formula & method & result \\
\hline
BaSe(100)/tetragonal BaTiO$_{3}$(100) heterojunction & r²SCAN+rVV10 with HSE06 band edges & barrier height for holes going from BaSe to BaTiO$_{3}$ 2.35 eV; barrier height for electrons going from BaTiO$_{3}$ to BaSe 1.74 eV \\
P42/mnm ZnF2(110) on Fm-3m BaS(100) & r²SCAN+rVV10 with HSE06 band edges & barrier height for holes going from ZnF$_{2}$ to BaS -4.79 eV; barrier height for electrons going from BaS to ZnF$_{2}$ -1.70 eV \\
SrO(100)/cubic HfO$_{2}$(110) heterojunction, coincidence cell 2 & r²SCAN+rVV10 with HSE06 band edges & barrier height for holes going from SrO to HfO$_{2}$ 0.0151 eV; barrier height for electrons going from HfO$_{2}$ to SrO -0.642 eV \\
Fm-3m LiCl(100) on R-3m CuCrO2(1-102) & r²SCAN+rVV10 with HSE06 band edges & barrier height for holes going from LiCl to CuCrO$_{2}$ -2.60 eV; barrier height for electrons going from CuCrO$_{2}$ to LiCl 2.03 eV \\
NaCl(100)/AgScSe$_{2}$(10$\bar{1}$0) heterojunction & r²SCAN+rVV10 with HSE06 band edges & barrier height for holes going from NaCl to AgScSe$_{2}$ -3.63 eV; barrier height for electrons going from AgScSe$_{2}$ to NaCl 1.70 eV \\
CaS(100)/BaO(100) heterojunction & r²SCAN+rVV10 with HSE06 band edges & barrier height for holes going from CaS to BaO 1.05 eV; barrier height for electrons going from BaO to CaS 1.22 eV \\
GeSb$_{2}$Te$_{4}$(0001)/Sb$_{2}$Te$_{3}$(0001) heterojunction & r²SCAN+rVV10 with HSE06 band edges & barrier height for holes going from GeSb$_{2}$Te$_{4}$ to Sb$_{2}$Te$_{3}$ 0.128 eV; barrier height for electrons going from Sb$_{2}$Te$_{3}$ to GeSb$_{2}$Te$_{4}$ 0.143 eV \\
MgBe$_{2}$N$_{2}$(10$\bar{1}$1)/GaAs(100) heterojunction & r²SCAN+rVV10 with HSE06 band edges & barrier height for holes going from MgBe$_{2}$N$_{2}$ to GaAs -1.18 eV; barrier height for electrons going from GaAs to MgBe$_{2}$N$_{2}$ 2.94 eV \\
t-ZrO$_{2}$(101)/InOF(011) heterojunction & r²SCAN+rVV10 with HSE06 band edges & barrier height for holes going from ZrO$_{2}$ to InOF 0.390 eV; barrier height for electrons going from InOF to ZrO$_{2}$ 2.94 eV \\
SnO$_{2}$(110)/ZnF$_{2}$(110) heterojunction & r²SCAN+rVV10 with HSE06 band edges & barrier height for holes going from SnO$_{2}$ to ZnF$_{2}$ 1.13 eV; barrier height for electrons going from ZnF$_{2}$ to SnO$_{2}$ -2.17 eV \\
MgO(100)/CsF(100) heterojunction & r²SCAN+rVV10 with HSE06 band edges & barrier height for holes going from MgO to CsF 3.01 eV; barrier height for electrons going from CsF to MgO 2.36 eV \\
CsCl(110)/BaSnO$_{3}$(110) heterojunction & r²SCAN+rVV10 with HSE06 band edges & barrier height for holes going from CsCl to BaSnO$_{3}$ -0.657 eV; barrier height for electrons going from BaSnO$_{3}$ to CsCl 3.35 eV \\